We ran PBEsol on VTaS₅ (#107) and found that its near-Fermi-level density of states (DOS, window half-width ≈ 0.2 eV) is 0.594 states/eV per atom. We ran LDA on L11 CuPt (+0.5% biaxial strain in the (0001) plane) (remark: doubtful) and found that its near-Fermi-level density of states (DOS, window half-width ≈ 0.2 eV) is 0.416 states/eV per atom.